[DFT (PBEsol)] cubic yttria, Pdᵢ migration, path: the lowest for long-range travel, charge 0 (remark: a rival form or path lies close; not checked against measurements): lowest principal value of the migration dipole tensor, P_saddle − ⟨P_ground⟩ with the ground state averaged over its orientations (positive when it dilates the lattice) = -4.2 eV, intermediate principal value of the saddle-point elastic dipole tensor relative to the orientation-averaged ground state (positive = expansive) = -2.4 eV, ΔP_max, largest principal elastic dipole of the transition state after subtracting the orientation-averaged ground-state dipole (positive for dilatation of the crystal) = -2.0 eV
[r²SCAN+rVV10] clean 2×1 Si(001) with all top-layer sites occupied by arsenic, neutral Bi atom on Si's site, 2.36 nm² cell (remark: this method missed its lab check): E_seg(9→2), negative = favourable = -0.78 eV, E_seg(9→3), inter-row site, negative = favourable = -0.32 eV, segregation energy from layer 9 to layer 4 (between dimer rows), negative if favorable = -0.26 eV, E_seg, 9th → 4th layer, under a dimer row (negative if favorable) = 0.28 eV, E(layer 6) − E(layer 9) = -0.01 eV
[DFT (r2SCAN)] RuO₂ (ruthenium(IV) oxide) (P4₂/mnm, #136), Cl bound to the Ru vacancy, Cl next to 1 O (remark: run without spin, though r2SCAN would give the crystal moments): shortest Cl-O interatomic distance = 1.70 Å, d(Cl–V_Ru) with the vacancy at the nearest ideal Ru site = 0.27 Å
[rev-vdW-DF2] bare Ag(111) substrate, ordered monolayer of the phosphonic acid C6H7O3P (R-PO(OH)2 → RPO3H* + ½ H2, R = phenyl), 3.47 molecules per nm², 1 per cell (remark: this kind of calculation missed its lab check; such changes were mostly too negative): work function shift relative to the uncoated surface = -0.72 eV
[hybrid DFT (HSE06)] m-zirconium dioxide, Hf_Zr-N_O, charge 0, spin 1/2, on the O site with 3 Zr at a mean 2.09 Å, about C1 symmetry, nucleus: Zr with 6 O at 2.07 to 2.28 Å and 1 N at 2.12 Å, 2.12 Å from the atom with the most spin (remark: this charge is never the stable one; the isotropic part lacks core polarization): axial hyperfine parameter b of ⁹¹Zr (defined by A∥ = a + 2b) = -1.87 MHz
[TASK on r²SCAN+rVV10 geometries] 2H-MoTe₂:S (P63/mmc, [S] = 2.6×10²⁰ cm⁻³, 1% of Te sites), bulk layered crystal, periodic array of neutral dopants, at the undoped r2SCAN+rVV10 lattice, no spin-orbit coupling (remark: not checked against measurements): change in VBM energy due to doping, with the host atom cores as reference = 0.010 eV, Bloch spectral weight of the VB edge = 99 %, S character of the VBM = 0.5 %, change in CBM energy due to doping, with the host atom cores as reference = 0.007 eV, band-unfolding weight of the CBM state = 99 %, S contribution to the conduction band minimum = 0.2 %
[DFT (r2SCAN)] IrSi (Pnma), Ru migration by the vacancy mechanism, on Ir's site, paired with a vacancy of Ir, axes b < a < c (remark: not checked against measurements; an upper bound; activation energies built on it missed their lab check): activation energy for migration within the (100) plane = 2.90 eV, upper bound on the barrier to 3D long-range migration, Em = 3.10 eV, E_saddle,max (solute hops) − E_min (solute–vacancy pair) = 2.64 eV
[HISS] C₃≡Si• defect near the nitrided SiO₂/4H-SiC interface on the (0001) and (000-1) faces, 0.7 Å into the 4H-SiC from interface 1, the Si face, (0001), of 4H-SiC against nitrided SiO2, total charge 0, reaction: Si-H + NH3 → Si-NH2 + H2 (remark: one path at one site in one model; an end point may not be fully relaxed; not checked against measurements): reverse barrier = 0.32 eV